HfTi3VN5 [R3m], Fe substituting for V, 1 in 4 | r2SCAN+rVV10 (remark: doubtful: the cells may be in different spin or electronic states, so their differences needn't come from the stated change) | energy of substitution 1.50 eV
NiCuSn4 [P4/mmm], Cd substituting for Sn, 1 in 16 | r2SCAN meta-GGA | energy of substitution -0.32 eV
omega-WB2, manganese at the tungsten position, substituted fraction x = 1/16 | GGA-PBEsol | energy of substitution 0.31 eV
Ir2MoMg [#123], platinum at the iridium position, substituted fraction x = 1/16 | PET-OMat-S (machine-learned potential) | energy of substitution -0.48 eV
AgNCO [P21/m], Br substituting for O, 1 in 8 | rev-vdW-DF2 (remark: doubtful: the cell isn't fully relaxed) | energy of substitution 0.66 eV
Mg2Sr3 [#127], zirconium at the strontium position (4-fold site), substituted fraction x = 1/18 | r2SCAN meta-GGA (remark: doubtful) | energy of substitution 2.18 eV
TiZrHf2N4 [#166], molybdenum at the hafnium position, substituted fraction x = 1/8 | r2SCAN meta-GGA (remark: doubtful) | energy of substitution 3.07 eV
ordered Ag3Ga0.5Al0.5 [#123], lithium at the silver position (next to 8 Ag and 4 Ga), substituted fraction x = 1/24 | GGA-PBEsol | energy of substitution -0.67 eV
CuPtBa2 [#160], potassium at the barium position (site 1 of 2), substituted fraction x = 1/14 | GGA-PBEsol | energy of substitution 0.92 eV
HgK2SiTe4 [#121], indium at the mercury position, substituted fraction x = 1/4 | rev-vdW-DF2 (remark: doubtful: it includes the strain energy of another functional's geometry) | energy of substitution -0.23 eV
ZrTiAs2 [P63mc], Mn substituting for Ti, 1 in 8 | PET-OMat-S (machine-learned potential) | energy of substitution 1.88 eV
GaNb6Ti [#38], hafnium at the titanium position, substituted fraction x = 1/4 | SevenNet-l3i5 (machine-learned potential) | energy of substitution 0.10 eV